Relaxed structures from a DFT study of an As dangling bond (backed by one Al, one Ga and one In) near the interface of Al2O3 on As-terminated In0.5Ga0.5As(001)

They can include metastable forms and reference structures, such as a clean host or a free molecule. Learned potentials proposed many of the starting structures, and made any amorphous part.

A reaction's end (Al58As56Ga24H6In24O81), relaxed in r2SCAN:
249
Lattice="11.849 0 0 0 11.7451 0 -0.5169 -0.4714 31.2563" pbc="T T T"
As 0.867 0.676 0.192
As 7.972 2.009 0.202
As 8.09 7.735 0.23
As 4.149 4.72 0.253
As 10.624 4.841 0.45
H 5.256 5.741 0.458
As 0.653 6.499 0.555
As 3.402 9.306 0.63
As 9.575 9.684 0.628
In 11.773 2.719 1.544
In 5.743 8.714 1.54
Ga 2.599 11.438 1.585
Ga 8.499 -0.015 1.731
In 5.72 2.908 1.66
Ga 2.609 5.705 1.932
Ga 8.966 5.943 1.874
In 11.65 8.613 1.903
As 4.068 1.29 2.988
As 10.049 1.37 3.11
As 7.355 4.4 3.106
As 4.152 7.193 3.203
As 7.208 10.167 3.194
As 1.382 4.088 3.292
As 1.357 10.129 3.317
As 10.087 7.294 3.53
Ga 8.654 2.824 4.571
In 5.606 11.657 4.626
Ga 2.814 2.707 4.667
In 5.678 5.699 4.686
Ga 2.765 8.634 4.687
In 11.543 11.614 4.673
In 11.68 5.629 4.76
Ga 8.594 8.759 4.768
As 1.376 1.291 6.125
As 7.263 1.368 6.073
As 4.077 10.156 6.147
As 4.122 4.197 6.161
As 9.976 4.231 6.153
As 1.403 7.175 6.168
As 7.231 7.228 6.159
As 9.972 10.195 6.206
Ga 8.603 -0.066 7.602
In 11.624 2.776 7.585
Ga 2.748 5.691 7.6
Ga 8.623 5.76 7.588
In 5.656 8.697 7.642
In 11.6 8.658 7.592
Ga 2.7 11.584 7.622
In 5.708 2.772 7.653
As 4.063 1.313 9.099
As 9.997 1.357 9.07
As 1.353 4.26 9.064
As 7.276 4.308 9.089
As 4.067 7.179 9.075
As 9.982 7.214 9.073
As 1.32 10.136 9.086
As 7.256 10.201 9.079
In 11.581 -0.112 10.546
Ga 2.692 2.791 10.547
Ga 8.671 2.86 10.522
In 11.573 5.711 10.513
Ga 2.659 8.611 10.515
Ga 8.63 8.738 10.524
In 5.659 -0.127 10.596
In 5.662 5.753 10.579
As 4.015 10.081 11.948
As 1.265 1.4 12.042
As 7.3 1.42 11.976
As 4.047 4.257 12.027
As 1.27 7.172 12.008
As 7.266 7.278 11.994
As 10.002 10.182 12.034
As 10.032 4.263 12.059
Ga 2.615 -0.199 13.344
Ga 8.671 0.003 13.45
Ga 8.682 5.835 13.403
In 5.716 2.848 13.489
Ga 2.594 5.661 13.466
In 5.608 8.682 13.483
In 11.553 8.659 13.505
In 11.579 2.843 13.672
As 4.082 1.204 14.703
As 7.212 10.326 14.778
As 7.304 4.465 14.902
As 3.937 7.152 14.851
As 1.313 10.147 14.911
As 9.933 7.223 15.017
As 9.962 1.367 15.171
As 1.329 4.312 15.186
Ga 8.406 8.78 16.219
Ga 2.724 2.469 16.276
In 5.572 5.806 16.347
In 5.536 -0.174 16.387
Ga 2.757 8.722 16.37
Ga 8.547 3.05 16.471
In -0.219 -0.227 16.606
In -0.18 6.048 16.661
As 4.622 3.587 17.535
H 8.638 11.249 17.524
As 6.466 7.936 17.555
As 2.047 0.556 17.68
As 6.614 1.989 17.712
As 4.634 9.611 17.881
As 9.581 10.115 17.926
As 1.24 7.778 18.055
As 10.027 4.585 18.226
H 9.94 0.951 18.349
H 9.965 1.705 18.357
H 2.304 6.725 18.366
Al 3.124 3.863 19.45
O 1.526 4.623 19.709
O 6.919 5.799 19.804
O 0.052 2.083 19.891
Al -0.1 3.863 19.858
Al 6.965 7.736 19.942
Al 1.567 1.079 19.966
Al 8.676 5.627 20.028
Al 7.357 1.793 20.098
O 6.957 9.484 20.181
Al 8.468 10.465 20.327
O 4.565 0.257 20.417
O 2.84 2.373 20.413
O 9.015 2.404 20.428
O 7.26 0.086 20.547
Al 10.445 1.334 20.524
O 3.884 5.093 20.526
O 8.79 7.401 20.462
Al 5.703 10.722 20.544
O 9.95 -0.297 20.69
O 5.989 2.699 20.828
Al 5.525 5.656 20.872
Al 4.426 1.812 20.987
Al 2.194 5.816 21.006
O 5.513 7.413 21.093
O 1.105 -0.07 21.167
O 2.715 7.486 21.401
O 0.459 6.392 21.535
O 11.19 3.917 21.587
O 8.722 4.88 21.645
Al 9.801 8.205 21.793
O -0.327 8.871 21.817
Al 4.231 8.259 21.998
O 8.955 9.733 21.963
O 4.824 9.962 21.993
Al 9.362 3.255 22.106
Al 0.649 10.421 22.233
O 10.407 1.411 22.338
Al 1.126 7.882 22.299
O 6.222 5.058 22.414
Al 6.173 3.266 22.544
O 1.997 4.748 22.5
O 4.28 2.644 22.598
Al 0.183 5.067 22.64
Al 9.77 11.279 22.554
O 7.811 2.5 22.702
Al 7.881 5.835 22.934
O 1.934 9.453 22.942
Al 2.706 3.303 23.098
O 9.315 7.033 23.063
Al 4.853 10.941 23.536
O 11.315 10.995 23.488
O 5.92 0.752 23.649
Al 11.351 2.196 23.566
O 1.245 2.437 23.572
O 4.123 7.696 23.71
O 8.567 -0.113 23.841
O 10.089 3.371 23.816
Al 7.556 1.328 23.983
O 1.3 7.36 24.017
O 3.58 0.49 24.137
O 7.055 7.069 24.193
O -0.283 5.267 24.349
O 6.213 10.019 24.337
O 6.041 3.148 24.35
Al 4.666 1.893 24.493
O 8.199 4.897 24.451
Al 2.608 8.609 24.485
Al 8.785 7.499 24.715
O 3.26 3.3 24.806
Al 5.397 7.183 24.804
O 3.815 9.949 24.793
O 9.112 9.133 24.947
Al 7.882 10.298 24.886
Al 9.923 4.682 25.1
Al -0.282 -0.334 25.197
O -0.289 1.484 25.197
Al 6.629 4.58 25.171
Al 0.882 6.216 25.286
Al 1.458 2.323 25.425
O 5.118 5.498 25.36
Al 3.01 -0.367 25.636
O 8.003 1.623 25.72
O 1.251 10.713 25.735
Al 3.635 4.627 25.944
O 9.672 6.516 25.918
O 2.479 5.884 25.966
Al 5.412 9.864 25.958
O 2.464 1.201 26.348
O 5.003 1.851 26.296
O 5.363 8.104 26.33
O 2.248 8.444 26.256
O 10.244 -0.12 26.384
O 0.967 3.601 26.426
Al 9.722 1.678 26.452
O 9.858 3.54 26.485
O 7.155 10.299 26.539
Al 6.651 2.224 26.727
O 6.803 4.001 26.794
O 0.331 6.72 26.893
O 4.395 11.016 26.878
Al 10.561 7.446 27.235
O 11.148 9.142 27.234
Al 1.112 9.522 27.246
O 3.574 3.794 27.53
Al 2.152 6.993 27.466
Al 3.555 1.961 27.576
Al 10.643 10.743 27.887
Al 5.207 7.575 28.049
Al 1.09 3.571 28.138
O 3.826 6.475 28.245
O 8.482 8.321 28.186
Al 7.759 9.919 28.16
O 9.476 1.828 28.266
Al 9.7 3.633 28.295
O 0.495 11.073 28.274
O 6.981 1.913 28.395
Al 6.756 4.769 28.382
O 6.581 6.513 28.429
O 1.78 8.433 28.605
Al 4.788 11.116 28.641
O 1.906 2.055 28.691
O 9.109 10.985 28.708
O 11.337 4.009 28.818
O 8.464 4.839 28.792
O 1.677 5.211 28.795
O 10.359 6.662 28.837
O 4.697 9.091 28.823
O 4.522 1.241 28.912
Al 3.605 4.851 29.034
O 6.601 11.038 28.978
Al 8.091 0.699 29.136
Al 8.452 6.776 29.08
O 2.993 10.992 29.201
Al 1.553 0.37 29.333
O 5.471 3.999 29.288
Al -0.095 5.654 29.431
Al 3.039 9.235 29.576
Al 5.758 2.248 29.672
H 9.494 9.431 30.462

A reaction's end (Al58As56Ga24H6In24O81), relaxed in HSE06:
249
Lattice="11.849 0 0 0 11.7451 0 -0.5169 -0.4714 31.2563" pbc="T T T"
As 0.929 0.738 0.227
As 7.951 2.077 0.236
As 4.155 4.72 0.203
As 8.123 7.75 0.272
As 10.664 4.842 0.397
H 5.257 5.75 0.389
As 0.671 6.508 0.491
As 3.466 9.345 0.641
As 9.604 9.698 0.646
In 11.815 2.765 1.56
In 5.797 8.733 1.553
Ga 2.662 11.477 1.599
Ga 8.53 0.011 1.746
In 5.725 2.947 1.679
Ga 2.633 5.728 1.893
Ga 9.015 5.94 1.858
In 11.701 8.617 1.878
As 4.121 1.312 3.01
As 10.098 1.395 3.103
As 7.393 4.418 3.104
As 4.201 7.2 3.174
As 7.258 10.181 3.205
As 1.424 4.128 3.29
As 1.402 10.14 3.295
As 10.153 7.291 3.506
In 5.67 -0.07 4.639
Ga 8.703 2.84 4.573
Ga 2.858 2.734 4.67
In 5.73 5.728 4.684
Ga 2.821 8.649 4.669
In 11.602 11.629 4.661
In 11.733 5.655 4.773
Ga 8.665 8.759 4.762
As 1.43 1.303 6.122
As 7.333 1.374 6.075
As 4.144 10.162 6.139
As 4.187 4.214 6.155
As 10.041 4.239 6.155
As 1.465 7.196 6.162
As 7.297 7.236 6.157
As 10.058 10.19 6.195
Ga 8.686 -0.074 7.594
In 5.779 2.785 7.642
In 11.691 2.788 7.594
Ga 2.811 5.712 7.595
Ga 8.69 5.763 7.599
In 5.735 8.715 7.639
In 11.684 8.671 7.61
Ga 2.776 11.599 7.621
As 4.163 1.317 9.096
As 10.083 1.339 9.063
As 1.421 4.28 9.061
As 7.341 4.302 9.094
As 4.153 7.188 9.06
As 10.063 7.219 9.078
As 1.421 10.138 9.097
As 7.345 10.201 9.078
In -0.175 -0.121 10.548
Ga 2.795 2.821 10.525
Ga 8.737 2.824 10.511
In 11.642 5.718 10.536
Ga 2.789 8.63 10.534
Ga 8.714 8.733 10.543
In 5.77 -0.118 10.601
In 5.719 5.75 10.571
As 1.401 1.398 11.988
As 7.379 1.416 12.02
As 10.096 4.215 12.029
As 1.383 7.18 11.993
As 7.317 7.258 11.986
As 4.201 10.064 11.985
As 10.1 10.181 12.044
As 4.145 4.256 12.052
Ga 2.819 -0.137 13.299
Ga 8.673 5.733 13.358
Ga 8.78 -0.002 13.487
Ga 2.693 5.688 13.479
In -0.154 8.674 13.496
In -0.155 2.801 13.594
In 5.81 2.857 13.552
In 5.772 8.662 13.59
As 4.173 1.254 14.797
As 10.024 7.118 14.831
As 1.443 10.279 14.814
As 4.025 7.149 14.926
As 7.444 10.265 14.895
As 7.315 4.484 15.014
As 1.406 4.252 15.128
As 10.131 1.38 15.152
Ga 8.831 8.731 16.266
Ga 2.881 8.901 16.27
In 5.694 -0.166 16.374
Ga 2.793 2.53 16.404
Ga 8.722 3.05 16.434
In 11.568 5.798 16.477
In -0.082 -0.213 16.609
In 5.504 5.735 16.567
As 0.79 7.994 17.472
As 6.591 7.961 17.521
H 8.529 0.627 17.707
As 7.313 1.536 17.731
As 2.134 0.582 17.782
As 4.561 3.535 17.751
As 10.675 9.443 17.881
As 4.721 9.628 17.859
As 10.011 4.549 18.244
H 7.726 10.116 18.22
H 8.187 10.707 18.15
H 1.107 7.698 18.923
Al 3.007 3.946 19.452
O 9.622 -0.235 19.756
O 1.407 4.661 19.762
O 6.875 5.895 19.846
Al -0.166 3.749 19.872
Al 6.896 7.83 19.939
O -0.006 1.965 19.965
Al 8.634 5.721 19.984
Al 1.565 1.05 20.082
Al 7.456 1.771 20.17
O 6.911 9.575 20.301
O 4.489 0.339 20.352
O 8.769 7.489 20.407
Al 10.398 1.063 20.51
O 9.126 2.346 20.52
Al 8.321 10.662 20.478
O 3.815 5.152 20.576
Al 5.605 10.809 20.632
O 2.745 2.495 20.658
O 6.076 2.789 20.723
Al 4.487 1.948 20.795
O 7.111 0.17 20.861
Al 5.467 5.731 20.89
Al 2.125 5.834 21.055
O 5.427 7.491 21.102
O 1.114 -0.124 21.278
O 2.622 7.514 21.415
O 11.145 3.862 21.598
O 8.741 4.959 21.609
O 0.385 6.38 21.608
Al 9.823 8.257 21.671
O -0.321 8.881 21.852
O 9.13 9.892 21.865
Al 9.332 3.322 22.022
Al 4.128 8.31 22.022
O 4.709 10.028 22.029
O 10.487 0.761 22.288
O 6.239 5.117 22.417
Al 1.07 7.847 22.393
Al 0.633 10.396 22.366
O 4.405 2.652 22.518
Al 6.175 3.319 22.472
O 1.983 4.762 22.513
O 7.791 2.545 22.649
Al 0.184 4.983 22.64
Al 2.709 3.201 22.756
Al 7.919 5.89 22.927
O 9.256 7.169 22.99
O 1.914 9.394 23.035
Al 9.722 10.869 23.207
Al 11.411 1.853 23.341
O 1.238 2.424 23.313
Al 4.779 10.971 23.586
O 5.884 0.744 23.745
O 10.099 3.006 23.679
O 4.088 7.715 23.727
O 11.393 10.735 23.815
O 8.456 0.022 24.015
Al 7.462 1.482 24.024
O 3.532 0.509 24.126
O 1.226 7.293 24.092
O 7.074 7.035 24.248
O 6.118 3.143 24.322
O 11.442 5.168 24.327
Al 4.63 1.934 24.442
O 8.312 4.851 24.389
O 6.116 10.006 24.375
O 9.032 9.434 24.516
O 3.217 3.291 24.622
Al 8.791 7.714 24.628
Al 2.567 8.565 24.563
Al 5.376 7.174 24.791
Al 9.954 4.291 24.906
O 3.753 9.962 24.856
O -0.03 1.395 25.011
Al 7.7 10.443 24.955
Al 6.67 4.635 25.101
Al 1.526 2.38 25.214
O 5.097 5.468 25.265
Al 0.812 6.086 25.328
Al -0.137 -0.29 25.396
Al 3.014 -0.304 25.677
O 7.893 1.662 25.812
Al 3.585 4.605 25.814
O 2.468 5.896 25.947
O 1.346 10.735 25.937
O 9.571 6.977 25.958
Al 5.31 9.838 25.994
O 0.987 3.674 26.242
O 2.457 1.293 26.287
O 4.936 1.969 26.264
O 5.318 8.081 26.32
O 2.217 8.429 26.318
O 10.322 0.042 26.486
O 9.855 3.449 26.451
Al 9.519 1.663 26.607
O 7.102 10.241 26.592
O 6.813 4.099 26.749
Al 6.55 2.337 26.758
O 0.293 6.701 26.915
O 4.411 11.103 26.878
Al 10.582 7.544 27.247
O 11.141 9.243 27.27
Al 1.131 9.546 27.343
Al 3.496 2.028 27.539
O 3.504 3.847 27.455
Al 2.143 6.978 27.477
Al 1.109 3.649 27.978
Al 10.626 10.819 27.989
Al 5.203 7.609 28.054
Al 9.69 3.703 28.307
Al 6.755 4.842 28.348
O 3.83 6.519 28.252
Al 7.688 10.011 28.254
O 9.374 1.928 28.374
O 6.897 2.017 28.42
O 6.585 6.576 28.436
O 8.4 8.459 28.379
O 0.465 11.116 28.379
O 1.853 2.121 28.618
Al 4.751 11.212 28.641
O 11.353 4.095 28.676
O 1.682 5.28 28.705
O 1.779 8.442 28.658
O 9.046 11.11 28.711
O 8.46 4.907 28.761
O 10.336 6.749 28.834
O 4.704 9.15 28.783
O 4.454 1.329 28.899
Al 3.613 4.883 28.975
O 6.546 11.166 29.006
Al 8.437 6.856 29.103
Al 7.993 0.799 29.2
O 5.424 4.088 29.212
O 2.98 11.032 29.187
Al 1.553 0.449 29.35
Al -0.09 5.722 29.342
Al 3.061 9.271 29.585
Al 5.671 2.347 29.692
H 9.498 9.436 30.471

A reaction's end (Al58As56Ga24H6In24O81), relaxed in HSE06:
249
Lattice="11.849 0 0 0 11.7451 0 -0.5169 -0.4714 31.2563" pbc="T T T"
As 0.928 0.737 0.227
As 7.95 2.077 0.237
As 4.154 4.72 0.203
As 8.121 7.75 0.272
As 10.663 4.842 0.397
H 5.256 5.751 0.389
As 0.671 6.508 0.492
As 3.465 9.345 0.641
As 9.602 9.698 0.646
In 11.816 2.765 1.56
In 5.797 8.733 1.553
Ga 2.662 11.477 1.598
Ga 8.53 0.011 1.746
In 5.725 2.948 1.679
Ga 2.633 5.728 1.894
Ga 9.014 5.941 1.858
In 11.701 8.618 1.878
As 4.121 1.312 3.01
As 10.099 1.396 3.103
As 7.393 4.419 3.104
As 4.201 7.201 3.174
As 7.258 10.182 3.205
As 1.424 4.128 3.29
As 1.403 10.141 3.295
As 10.153 7.291 3.507
In 5.67 -0.07 4.64
Ga 8.704 2.84 4.573
Ga 2.859 2.734 4.67
In 5.73 5.729 4.684
Ga 2.821 8.65 4.669
In 11.602 11.63 4.661
In 11.734 5.656 4.773
Ga 8.666 8.76 4.762
As 1.431 1.304 6.122
As 7.333 1.375 6.076
As 4.144 10.163 6.139
As 4.188 4.214 6.156
As 10.041 4.24 6.155
As 1.466 7.196 6.163
As 7.297 7.236 6.157
As 10.059 10.191 6.195
Ga 8.687 -0.074 7.594
In 5.78 2.786 7.643
In 11.691 2.789 7.594
Ga 2.812 5.713 7.596
Ga 8.69 5.764 7.599
In 5.736 8.715 7.64
In 11.684 8.672 7.611
Ga 2.777 11.6 7.622
As 4.163 1.318 9.097
As 10.084 1.34 9.063
As 1.421 4.281 9.062
As 7.341 4.302 9.094
As 4.154 7.188 9.061
As 10.064 7.22 9.079
As 1.422 10.138 9.097
As 7.346 10.201 9.078
In -0.174 -0.12 10.548
Ga 2.795 2.821 10.526
Ga 8.738 2.825 10.511
In 11.643 5.719 10.536
Ga 2.79 8.631 10.534
Ga 8.714 8.734 10.544
In 5.771 -0.117 10.601
In 5.72 5.751 10.572
As 1.402 1.399 11.988
As 7.38 1.417 12.02
As 10.096 4.216 12.03
As 1.383 7.181 11.994
As 7.317 7.259 11.987
As 4.201 10.065 11.986
As 10.101 10.182 12.044
As 4.146 4.257 12.053
Ga 2.819 -0.136 13.299
Ga 8.674 5.735 13.359
Ga 8.781 -0.002 13.487
Ga 2.693 5.69 13.479
In -0.153 8.675 13.497
In -0.155 2.802 13.594
In 5.81 2.858 13.552
In 5.772 8.663 13.59
As 4.173 1.256 14.797
As 10.024 7.12 14.832
As 1.444 10.28 14.815
As 4.025 7.15 14.927
As 7.445 10.266 14.896
As 7.315 4.485 15.015
As 1.406 4.253 15.128
As 10.131 1.381 15.153
Ga 8.832 8.732 16.267
Ga 2.881 8.902 16.271
In 5.695 -0.165 16.374
Ga 2.793 2.531 16.404
Ga 8.722 3.051 16.434
In 11.569 5.8 16.478
In -0.083 -0.213 16.609
In 5.504 5.736 16.567
As 0.791 7.995 17.474
As 6.591 7.962 17.522
H 8.53 0.628 17.706
As 7.313 1.536 17.731
As 2.133 0.583 17.782
As 4.56 3.535 17.752
As 10.675 9.444 17.883
As 4.721 9.629 17.86
As 10.011 4.55 18.244
H 7.723 10.117 18.22
H 8.186 10.706 18.15
H 1.108 7.699 18.925
Al 3.006 3.946 19.452
O 9.62 -0.235 19.756
O 1.406 4.661 19.763
O 6.874 5.895 19.847
Al -0.167 3.749 19.872
Al 6.895 7.83 19.939
O -0.008 1.965 19.965
Al 8.633 5.72 19.985
Al 1.564 1.05 20.082
Al 7.455 1.77 20.17
O 6.911 9.575 20.301
O 4.487 0.339 20.352
O 8.768 7.489 20.407
Al 10.397 1.063 20.51
O 9.125 2.346 20.521
Al 8.32 10.663 20.479
O 3.814 5.152 20.576
Al 5.604 10.808 20.632
O 2.744 2.495 20.659
O 6.075 2.788 20.723
Al 4.485 1.948 20.796
O 7.109 0.17 20.861
Al 5.466 5.731 20.891
Al 2.124 5.834 21.055
O 5.426 7.491 21.102
O 1.113 -0.124 21.279
O 2.621 7.514 21.415
O 11.143 3.862 21.598
O 8.74 4.959 21.61
O 0.384 6.38 21.608
Al 9.822 8.257 21.671
O -0.322 8.881 21.852
O 9.129 9.893 21.864
Al 9.33 3.322 22.022
Al 4.127 8.31 22.022
O 4.708 10.028 22.029
O 10.486 0.761 22.289
O 6.238 5.117 22.417
Al 1.069 7.846 22.394
Al 0.632 10.395 22.367
O 4.404 2.652 22.519
Al 6.174 3.318 22.472
O 1.982 4.761 22.514
O 7.79 2.545 22.649
Al 0.183 4.983 22.64
Al 2.708 3.2 22.756
Al 7.918 5.89 22.927
O 9.255 7.169 22.99
O 1.913 9.393 23.035
Al 9.721 10.868 23.208
Al 11.409 1.853 23.341
O 1.237 2.424 23.313
Al 4.777 10.971 23.586
O 5.883 0.744 23.745
O 10.098 3.006 23.68
O 4.087 7.715 23.727
O 11.392 10.735 23.815
O 8.455 0.022 24.015
Al 7.461 1.482 24.024
O 3.531 0.508 24.127
O 1.225 7.293 24.092
O 7.073 7.035 24.247
O 6.117 3.143 24.322
O 11.44 5.168 24.327
Al 4.629 1.934 24.442
O 8.31 4.851 24.389
O 6.115 10.006 24.376
O 9.031 9.434 24.516
O 3.216 3.291 24.622
Al 8.79 7.714 24.628
Al 2.566 8.565 24.563
Al 5.375 7.174 24.792
Al 9.953 4.291 24.906
O 3.752 9.962 24.856
O -0.031 1.395 25.012
Al 7.698 10.443 24.955
Al 6.669 4.635 25.102
Al 1.524 2.38 25.214
O 5.096 5.468 25.265
Al 0.81 6.086 25.328
Al -0.139 -0.29 25.396
Al 3.013 -0.305 25.677
O 7.892 1.662 25.812
Al 3.584 4.605 25.814
O 2.466 5.895 25.947
O 1.345 10.735 25.937
O 9.57 6.978 25.958
Al 5.309 9.838 25.994
O 0.986 3.674 26.242
O 2.455 1.293 26.287
O 4.934 1.969 26.264
O 5.317 8.081 26.32
O 2.216 8.429 26.318
O 10.32 0.042 26.486
O 9.854 3.449 26.452
Al 9.518 1.663 26.608
O 7.101 10.241 26.592
O 6.812 4.099 26.75
Al 6.549 2.337 26.758
O 0.291 6.701 26.915
O 4.409 11.103 26.878
Al 10.581 7.544 27.247
O 11.14 9.243 27.27
Al 1.13 9.546 27.343
Al 3.495 2.028 27.539
O 3.503 3.847 27.455
Al 2.142 6.978 27.478
Al 1.108 3.649 27.979
Al 10.625 10.819 27.99
Al 5.201 7.609 28.054
Al 9.688 3.703 28.307
Al 6.753 4.842 28.349
O 3.829 6.519 28.252
Al 7.687 10.011 28.254
O 9.373 1.928 28.374
O 6.896 2.017 28.42
O 6.584 6.576 28.436
O 8.399 8.459 28.38
O 0.464 11.116 28.379
O 1.852 2.121 28.618
Al 4.749 11.212 28.641
O 11.352 4.095 28.676
O 1.681 5.28 28.706
O 1.777 8.442 28.658
O 9.044 11.11 28.711
O 8.459 4.907 28.761
O 10.335 6.749 28.835
O 4.703 9.15 28.783
O 4.453 1.33 28.899
Al 3.611 4.883 28.975
O 6.544 11.166 29.007
Al 8.435 6.856 29.103
Al 7.992 0.799 29.2
O 5.423 4.088 29.212
O 2.978 11.032 29.187
Al -0.092 5.722 29.343
Al 1.552 0.449 29.35
Al 3.06 9.271 29.585
Al 5.669 2.347 29.693
H 9.495 9.437 30.471
